Simulation summary

According to DFT-r2SCAN, ZrPtBe in Pnma has a density ρ of 10.82 g cm⁻³, a decomposition energy (negative if stable) of -13 meV per atom, a cohesive energy of 5.97 eV atom⁻¹ and a density of states at the Fermi level of 0.52 per eV per atom.

According to r²SCAN+U, trirutile LiFe$_2$F$_6$ in P4$_2$nm, no. 102 (temperature: 300, grain: 50) (remark: without scattering by spins) has a maximum directional κ$_L$ at 300 K from the r2SCAN+U phonon Boltzmann transport equation of 3.51 W/(m K), an average lattice thermal conductivity of the isotopically pure crystal at 300 K (BTE, r2SCAN+U) of 3.27 W/(m K), a κ$_L$ along a at 300 K (BTE, r2SCAN+U) of 3.51 W/(m K), a lattice contribution to the thermal conductivity along b at 300 K (Peierls–Boltzmann equation, r2SCAN with a Hubbard U correction) of 3.51 W/(m K) and a lattice thermal conductivity along the c axis at 300 K (BTE, r2SCAN+U) of 2.75 W/(m K).

At the Boltzmann equation in r²SCAN level, AgCuB$_2$Se$_4$ in P222$_1$, no. 17 shows a coherence fraction κ$_C$/(κ$_P$ + κ$_C$) at 300 K from r2SCAN BTE calculations of 26.53 %, a κ$_L$ anisotropy (max/min) at 300 K from the r²SCAN phonon BTE of 1.45, a minimum over directions of the lattice thermal conductivity κ$_l$ at 300 K from r2SCAN Boltzmann transport of 1.01 W/(m K), a mean ratio of phonon line width to phonon frequency at 300 K (DFT-BTE, r2SCAN) of 2.77 % and a Tr(κ$_L$)/3 at 300 K from DFT (r2SCAN) and the Boltzmann transport equation of 1.21 W/(m K).

According to DD-r²SCANH with spin-orbit coupling, PbP$_2$S$_6$ in Fdd2, no. 43 has a theoretical bandgap of 2.82 eV.

According to DFT-PBEsol, Zr$_6$CuCd$_2$ in P-62m, no. 189 has a total magnetic moment per atom of 0.00 μB per atom.

According to Boltzmann equation in r²SCAN+rVV10, CdSb$_2$ in P2$_1$/c, no. 14 has a coherence fraction κ$_C$/(κ$_P$ + κ$_C$) at 300 K from r2SCAN BTE calculations of 4.05 %, a κ$_L$ anisotropy (max/min) at 300 K from the r²SCAN phonon BTE of 1.45, a minimum over directions of the lattice thermal conductivity κ$_l$ at 300 K from r2SCAN Boltzmann transport of 2.22 W/(m K), a mean ratio of phonon line width to phonon frequency at 300 K (DFT-BTE, r2SCAN) of 2.03 % and a Tr(κ$_L$)/3 at 300 K from DFT (r2SCAN) and the Boltzmann transport equation of 2.63 W/(m K).

According to r²SCAN+rVV10, KAg$_3$Sn$_4$Si$_6$As$_{12}$ in R3m, no. 160 has a bulk modulus B of 48 GPa.

According to DFT-r2SCAN, Cu$_{10}$Mn$_3$S$_8$ in Cc, no. 9 has an enthalpy of formation of -0.46 eV atom⁻¹.

At the r²SCANh level, tri-alpha-PbO2-type ZnTa$_2$O$_6$ shows a total magnetic moment per atom of 0.00 μB per atom.

At the r²SCAN+rVV10 level, La$_2$PbSe in I4$_1$/amd, no. 141 shows a density ρ of 7.23 g cm⁻³, a decomposition energy (negative if stable) of 1 meV per atom, a cohesive energy of 5.10 eV atom⁻¹ and a density of states at the Fermi level of 0.21 per eV per atom.

At the r²SCAN with the coupling to phonons level, CrRu$_5$B$_{12}$ in P-6m2, no. 187 (spin-orbit: if heavy) shows a r2SCAN electronic specific heat coefficient γ, including any spin-orbit correction of 13.08 mJ/(mol K²).

At the DFT-r2SCAN level, ZnAl2GeN4 in Pmn21 (temperature: 300) shows a lattice thermal conductivity κ$_L$ in the c direction at 300 K from the phonon BTE with the r2SCAN functional of 76.79 W/(m K).

According to DFT-r2SCAN, Ti$_6$Al$_2$O in P-3m1, no. 164 has a total magnetic moment per atom of 0.00 μB per atom.

According to r²SCAN+rVV10, Ba6Bi3O2 in I4/mmm has a volume per atom of 36.3 Å3/atom.

According to r²SCAN+rVV10, BeNH in P4/nmm, no. 129 (temperature: 300) has a lattice thermal conductivity κ$_L$ in the c direction at 300 K from the phonon BTE with the r2SCAN functional of 9.10 W/(m K).

According to DFT-r2SCAN, Cs2CuVTe3S in P-1 has an enthalpy of formation of -0.90 eV atom⁻¹.

At the DFT-r2SCAN level, Re$_6$OsIr in P-6m2, no. 187 shows a total magnetic moment per atom of 0.00 μB per atom.

At the DFT-r2SCAN level, the (110) surface of MgCuAs in I-4c2 (remark: perhaps lowered by a distortion) shows a specific surface energy of 0.74 J m-2.

At the DFT-r2SCAN level, the (103) surface of TiTaB2 in Pmmm shows a specific surface energy of 3.23 J m-2.

According to r²SCANh, SrC$_2$O$_2$N$_2$ in R3c, no. 161 has a total magnetic moment per atom of 0.00 μB per atom.

According to DFT-r2SCAN, Cd$_2$B$_9$N$_9$(001) in P2/m, no. 10 has a specific surface energy of 0.05 J m-2.

At the HSE06, with r²SCAN's spin-orbit correction level, Sr$_3$SnS$_4$ in R3m, no. 160 (wavelength: 580, thickness: 500, diameter: 5, bias: 0, gap: HSE06, bands: semilocal) shows a theoretical band gap energy E$_g$ of the photodiode material of 1.40 eV.

According to Boltzmann equation in PET-MAD, on a structure that the potential relaxed and DFT didn't, PbLa$_4$Si$_3$O$_{13}$ in P6$_3$, no. 173 (temperature: 300) has a mean lattice thermal conductivity κ$_L$ at 300 K (BTE, machine learning potential) of 0.84 W/(m K), a maximum directional lattice thermal conductivity κ$_{lat}$ at T = 300 K (BTE with MLIP force constants) of 1.15 W/(m K), a LTC in the most thermally resistive direction at 300 K from the phonon Boltzmann equation with MLIP force constants of 0.69 W/(m K), a κ$_L$,max/κ$_L$,min at 300 K (MLIP, BTE) of 1.68, a MLIP-BTE average κ$_{lat}$ at 300 K with no isotope scattering of 0.84 W/(m K) and an average fractional linewidth Γ/ω at T = 300 K from the phonon BTE with an ML potential of 6.89 %.

According to DFT-r2SCAN, Th$_4$P$_3$ in Pm-3m, no. 221 has a density ρ of 8.71 g cm⁻³, a cohesive energy of 6.17 eV atom⁻¹ and a density of states at the Fermi level of 1.059 per eV per atom.

At the AMSET without the carriers' screening of phonons (r²SCAN's bands fitted to HSE06's, with spin-orbit coupling) level, MgSb$_2$ in I4$_1$22, no. 98 (temperature: 300, bands: hse06, carriers: electrons, doping: 19) shows an AMSET-predicted Seebeck coefficient α at 300 K for 10¹⁹ cm⁻³ electron doping of -274 μV K⁻¹, an n-type PF_max at 300 K calculated with AMSET of 37.3 μW/(cm K²), a maximum n-type power factor along the best axis at 300 K (AMSET) of 44.1 μW/(cm K²), a ratio of the maximum n-type power factor along the best axis to the worst-axis power factor at the same carrier concentration (AMSET, 300 K) of 1.9 and a maximum figure of merit zT under electron doping at 300 K using an assumed lattice thermal conductivity of 0.75.

At the r²SCAN+rVV10 level, NbNOF$_6$(110) in I2$_1$3, no. 199 shows an ionisation energy of 10.14 eV.

At the r²SCANh level, GeSi$_4$As$_4$ in Pa-3, no. 205 shows a theoretical minimum direct band gap of 1.15 eV, a theoretical band-gap energy (incl. SOC) of 1.03 eV, a density ρ of 4.16 g cm⁻³ and a decomposition energy (negative if stable) of 158 meV per atom.

At the phonons alone in r²SCAN, at 300 K level, ScTi$_2$B$_2$N$_2$ in R-3m, no. 166 (spin-orbit: if heavy) shows a phonon-limited electrical resistivity at 300 K (r2SCAN, including any spin-orbit correction) of 12.89 μΩ·cm and an electron mean free path λ at 300 K (r2SCAN, with any SOC correction) of 12.7 nm.

According to DFT-HSE06, delafossite CuGaO$_2$ in R-3m, no. 166 (temperature: 300) has a component of the lattice thermal conductivity tensor along c at 300 K (DFT-HSE06, BTE) of 44.54 W/(m K) and an increase in lattice thermal conductivity on isotopic purification at 300 K (HSE06) of 1.7 %.

According to DFT-r2SCAN, GaAlSnO5 in Cm has a volume per atom of 12.5 Å3/atom.

At the r²SCAN+rVV10 level, CsKSb$_2$S$_4$ in C2, no. 5 shows a volume per atom of 32.6 Å3/atom.

According to PBE0, BaSrGaTaO6 in F-43m has an electronic contribution to the dielectric constant of 4.11, a lowest zone-center optical phonon frequency of 76 cm^-1 and a maximum zone-center phonon frequency with LO-TO splitting of 843 cm^-1.